{"formula": "Cd4SeO3", "sg": "Cm, monoclinic", "xc": "GGA-PBEsol", "remark": "doubtful: the cell and its end members may not have kept one structure", "excess enthalpy over a mechanical mixture of P63mc CdSe and P63mc CdO [meV/atom]": 72.63}